Calculations on SrInAlS4 (space group P4/nbm) with PBEsol yield an elastic stiffness constant C13 of 17.69 GPa, an elastic stiffness constant C33 of 108.4 GPa, an elastic stiffness constant C44 of 14.73 GPa, a Poisson's ratio νH in the Hill approximation of 0.270, a vL (polycrystal) of 4.275 km/s and a S-wave velocity of the polycrystalline material of 2.399 km/s.
Calculations on CdBeGeO4 (space group I-4, #82) with PBEsol yield an elastic stiffness constant C13 of 79.09 GPa, an elastic stiffness constant C33 of 102.0 GPa, an elastic stiffness constant C44 of 54.12 GPa, a Poisson's ratio νH in the Hill approximation of 0.307, a vL (polycrystal) of 5.660 km/s and a S-wave velocity of the polycrystalline material of 2.987 km/s.
With r2SCAN, we obtain for ScSeF (space group P6_3mc, #186) an elastic stiffness constant C13 of 55.53 GPa, an elastic stiffness constant C33 of 140.9 GPa, an elastic stiffness constant C44 of 35.86 GPa, a Poisson's ratio νH in the Hill approximation of 0.302, a vL (polycrystal) of 5.533 km/s and a S-wave velocity of the polycrystalline material of 2.947 km/s.
With LDA, we obtain for K2Ca2SbBi (space group P4mm) an elastic stiffness constant C13 of 16.29 GPa, an elastic stiffness constant C33 of 36.11 GPa, an elastic stiffness constant C44 of 6.48 GPa, a Poisson's ratio νH in the Hill approximation of 0.303, a vL (polycrystal) of 3.054 km/s and a S-wave velocity of the polycrystalline material of 1.623 km/s.
With HSE06, we obtain for V3In (space group P4/mmm) an elastic stiffness constant C13 of 107.0 GPa, an elastic stiffness constant C33 of 230.1 GPa, an elastic stiffness constant C44 of 71.54 GPa, a Poisson's ratio νH in the Hill approximation of 0.293, a vL (polycrystal) of 5.893 km/s and a S-wave velocity of the polycrystalline material of 3.186 km/s.
Calculations on SrTe3 (space group P-42_1m, #113) with AM05 (remark: doubtful: this method may have relaxed the cell to another structure than the given one) yield an elastic stiffness constant C13 of 11.85 GPa, an elastic stiffness constant C33 of 77.18 GPa and an elastic stiffness constant C44 of 26.17 GPa.
With PBEsol, we obtain for GaNi2W (space group P4/mmm, #123) an elastic stiffness constant C13 of 192.1 GPa, an elastic stiffness constant C33 of 256.1 GPa, an elastic stiffness constant C44 of 138.3 GPa, a Poisson's ratio νH in the Hill approximation of 0.325, a vL (polycrystal) of 5.246 km/s and a S-wave velocity of the polycrystalline material of 2.669 km/s.
Calculations on AlCdSbSe (space group R3m, #160) with PBEsol yield an elastic stiffness constant C13 of 32.32 GPa, an elastic stiffness constant C33 of 95.75 GPa, an elastic stiffness constant C44 of 18.76 GPa, a Poisson's ratio νH in the Hill approximation of 0.314, a vL (polycrystal) of 4.062 km/s and a S-wave velocity of the polycrystalline material of 2.115 km/s.
Calculations on GaFeMo (space group I4mm, #107) with PBEsol (remark: doubtful) yield an elastic stiffness constant C13 of 196.7 GPa, an elastic stiffness constant C33 of 277.2 GPa, an elastic stiffness constant C44 of 145.9 GPa, a Poisson's ratio νH in the Hill approximation of 0.307, a vL (polycrystal) of 6.136 km/s and a S-wave velocity of the polycrystalline material of 3.237 km/s.
Calculations on TiS (space group P6_3/mmc, #194) with PBEsol yield an elastic stiffness constant C13 of 109.2 GPa, an elastic stiffness constant C33 of 329.4 GPa, an elastic stiffness constant C44 of 182.4 GPa, a Poisson's ratio νH in the Hill approximation of 0.223, a vL (polycrystal) of 7.962 km/s and a S-wave velocity of the polycrystalline material of 4.755 km/s.
With PBEsol, we obtain for SnAlCo4Mn2 (space group R-3m, #166) an elastic stiffness constant C13 of 111.4 GPa, an elastic stiffness constant C33 of 379.3 GPa, an elastic stiffness constant C44 of 87.32 GPa, a largest single-site spin moment (m_max) of 2.832 μ_B, a Poisson's ratio νH in the Hill approximation of 0.292 and a vL (polycrystal) of 6.263 km/s.
Calculations on In2BaO4 (space group I4/mmm, #139) (on the lattice of SrIn2O4) with rev-vdW-DF2 yield an elastic stiffness constant C13 of 113.0 GPa, an elastic stiffness constant C33 of 300.9 GPa, an elastic stiffness constant C44 of 30.80 GPa and a Poisson's ratio νH in the Hill approximation of 0.350.
Calculations on Al2Se3 (space group I41md) with r2SCAN yield an elastic stiffness constant C13 of 11.30 GPa, an elastic stiffness constant C33 of 47.13 GPa, an elastic stiffness constant C44 of 20.29 GPa, a Poisson's ratio νH in the Hill approximation of 0.240, a vL (polycrystal) of 3.898 km/s and a S-wave velocity of the polycrystalline material of 2.280 km/s.
With r2SCAN, we obtain for Al2PtRu2IrMn2 (space group P-4m2, #115) an elastic stiffness constant C13 of 162.1 GPa, an elastic stiffness constant C33 of 327.6 GPa, an elastic stiffness constant C44 of 148.2 GPa, a largest single-site spin moment (m_max) of 3.570 μ_B, a Poisson's ratio νH in the Hill approximation of 0.270 and a vL (polycrystal) of 5.717 km/s.
Calculations on WVNb2 (space group P4/mmm, #123) with PBEsol yield an elastic stiffness constant C13 of 165.3 GPa, an elastic stiffness constant C33 of 314.3 GPa, an elastic stiffness constant C44 of 23.45 GPa, a Poisson's ratio νH in the Hill approximation of 0.414, a vL (polycrystal) of 4.916 km/s and a S-wave velocity of the polycrystalline material of 1.879 km/s.
Calculations on InAl4N4As (space group I-4) with r2SCAN yield an elastic stiffness constant C13 of 122.5 GPa, an elastic stiffness constant C33 of 242.6 GPa, an elastic stiffness constant C44 of 125.0 GPa, a Poisson's ratio νH in the Hill approximation of 0.268, a calculated Vickers hardness (empirical relation) of 12.94 GPa and a vL (polycrystal) of 7.815 km/s.
Calculations on ZnNiY2 (space group P4/mmm, #123) with WC yield an elastic stiffness constant C13 of 58.60 GPa, an elastic stiffness constant C33 of 113.4 GPa, an elastic stiffness constant C44 of 34.36 GPa, a Poisson's ratio νH in the Hill approximation of 0.308, a vL (polycrystal) of 4.493 km/s and a S-wave velocity of the polycrystalline material of 2.366 km/s.
Calculations on Co8MoNb2Ta (space group P3m1, #156) with PBEsol yield an elastic stiffness constant C13 of 173.2 GPa, an elastic stiffness constant C33 of 459.4 GPa, an elastic stiffness constant C44 of 82.09 GPa, a largest single-site spin moment (m_max) of 0.449 μ_B, a Poisson's ratio νH in the Hill approximation of 0.311 and a vL (polycrystal) of 6.149 km/s.
Calculations on Bi2NiRuHf2 (space group I-42d, #122) with r2SCAN yield an elastic stiffness constant C13 of 85.11 GPa, an elastic stiffness constant C33 of 222.7 GPa, an elastic stiffness constant C44 of 57.58 GPa, a Poisson's ratio νH in the Hill approximation of 0.296, a vL (polycrystal) of 4.149 km/s and a S-wave velocity of the polycrystalline material of 2.233 km/s.
With r2SCAN, we obtain for BaB2HfO6 (space group R-3, #148) an elastic stiffness constant C13 of 70.01 GPa, an elastic stiffness constant C33 of 89.82 GPa, an elastic stiffness constant C44 of 25.22 GPa, a Poisson's ratio νH in the Hill approximation of 0.310, a vL (polycrystal) of 5.367 km/s and a S-wave velocity of the polycrystalline material of 2.817 km/s.
With PBEsol, we obtain for AuMn3W2 (space group P6_3/mmc, #194) an elastic stiffness constant C13 of 209.4 GPa, an elastic stiffness constant C33 of 475.9 GPa, an elastic stiffness constant C44 of 80.19 GPa, a largest single-site spin moment (m_max) of 0.449 μ_B, a Poisson's ratio νH in the Hill approximation of 0.385 and a vL (polycrystal) of 5.052 km/s.
With rev-vdW-DF2, we obtain for TiLi2Br6 (space group P-31m, #162) (on the lattice of Li2HfBr6) an elastic stiffness constant C13 of 1.74 GPa, an elastic stiffness constant C33 of 17.28 GPa, an elastic stiffness constant C44 of 3.45 GPa and a Poisson's ratio νH in the Hill approximation of 0.237.
Calculations on Sb2S2Se (space group R-3m) with rev-vdW-DF2 yield an elastic stiffness constant C13 of 20.89 GPa, an elastic stiffness constant C33 of 39.40 GPa, an elastic stiffness constant C44 of 24.22 GPa and a Poisson's ratio νH in the Hill approximation of 0.238.
With HSE06, we obtain for ScAsS4 (space group I-4, #82) (remark: doubtful: it relaxed to a cell whose proportions differ from the given one's by over 8%) an elastic stiffness constant C13 of 9.12 GPa, an elastic stiffness constant C33 of 12.17 GPa, an elastic stiffness constant C44 of 7.58 GPa, a Poisson's ratio νH in the Hill approximation of 0.343, a vL (polycrystal) of 2.585 km/s and a S-wave velocity of the polycrystalline material of 1.264 km/s.